DFT results

We ran DFT-r2SCAN on a (111) slab of geversite (PtSb$_{2}$) and found that its specific surface energy is 1.1 J/m^2. We ran DFT-r2SCAN on Bi1 C1 Hf2 (P6$_{3}$/mmc) and found that its ρ is 13.25 g/cm^3, its E$_{hull}$ (compound itself excluded from the hull) is 24 meV atom⁻¹, its cohesive energy per atom is 6.36 eV atom⁻¹ and its DOS(E$_{F}$) is 0.41 per eV per atom. We ran DFT-r2SCAN on Ag1 Cu1 Mg1 S4 Si1 (Pc) and found that its V/N is 20 Å³ per atom. We ran Boltzmann equation in the hybrid HSE06 on Be1 Te2 Zn1 (P$\bar{4}$m2) and found that its relative weight of the Wigner coherence term in κ$_{lat}$ at 300 K (BTE with the HSE06 hybrid functional) is 0.00 %, its max-to-min anisotropy ratio of the phonon thermal conductivity at 300 K from HSE06 BTE calculations is 1.20, its lattice thermal conductivity along the least conductive direction at 300 K (BTE, HSE06) is 18.03 W/m-K, its avg. phonon linewidth/frequency (300 K, BTE, HSE06) is 0.50 % and its average lattice thermal conductivity at 300 K (HSE06) is 20.4 W/m-K. When the (001) surface of Hf2Ta2C3 (C2/m) is calculated with DFT-r2SCAN, the work function is 3.9 eV. We ran DFT-r2SCAN on a Ba1 In1 Pd2 Sn1(101) slab (P4/nmm) (remark: perhaps lowered by a distortion) and found that its specific surface energy is 0.8 J/m^2. We ran DFT-r2SCAN on C2 Hf1 Zr2 (Fddd) and found that its second-largest principal plasma energy ħω_p as a fraction of the largest is 0.76, its integrated solar absorptance A$_{sol}$ of an optically flat surface is 51 %, its luminous transmittance in daylight (10 nm film) is 35 %, its plasmonic quality factor −ε$_{1}$/ε$_{2}$ at 633 nm is 0.00, its reflectivity R(λ = 633 nm) is 47 % and its reflectivity difference ΔR between polarisations at λ = 633 nm is 8 points. We ran perturbation theory (r2SCAN) on Cu3VSe4 (P-43m) and found that its ε$_{∞}$ (AMSET input) is 8.0. When CaNiIn3 (Pnma) is calculated with DFT-r2SCAN, the magnetic moment is 0.0 μB per atom. When C4 Fe1 Tb2 (Ibam) is calculated with DFT-r2SCAN, the K$_{0}$ is 152 GPa. When Au1 Ga3 Mg2 (P3m1) is calculated with DFT-r2SCAN, the ρ is 6.78 g/cm^3, the E$_{hull}$ (compound itself excluded from the hull) is 34 meV atom⁻¹, the cohesive energy per atom is 2.82 eV atom⁻¹ and the DOS(E$_{F}$) is 0.37 per eV per atom. When ordered CuAlTe$_{1.5}$Se$_{0.5}$ (C2) (temperature: 300, mass of: Te, mass: 95.2) is calculated with Boltzmann equation in r2SCAN, with Te's mass set to 95.2, the r2SCAN Boltzmann-transport lattice thermal conductivity κ$_{lat}$ at 300 K, averaged over x, y and z, with the mass of one element artificially changed is 7.02 W/m-K, the maximum directional κ$_{L}$ at 300 K from the r2SCAN phonon Boltzmann transport equation with one element's mass modified is 7.49 W/m-K, the lowest directional κ$_{L}$ at 300 K (r2SCAN, phonon BTE, mass of one element altered) is 6.44 W/m-K, the ratio of maximum to minimum directional lattice thermal conductivity at 300 K from the Boltzmann transport equation with r2SCAN and an altered atomic mass for one element is 1.16, the direction-averaged κ$_{L}$ at 300 K without isotope scattering (r2SCAN phonon BTE, modified atomic mass for one element) is 7.10 W/m-K and the mean relative phonon linewidth at 300 K (BTE, r2SCAN, one element's mass changed) is 1.32 %.